Simulation summary

## Tc8V6Nb17O16 (P4/mmm, tetragonal)
r2SCAN meta-GGA results
density: 8.02 g/cm³
energy above competing phases: 36 meV/atom
cohesive energy: 6.59 eV/atom
states at Fermi level: 0.39 per eV per atom